Calculated properties

Compound  Symmetry  Functional  Energy relative to wurtzite [meV atom⁻¹]
ZnS  No. 194  LDA  304.0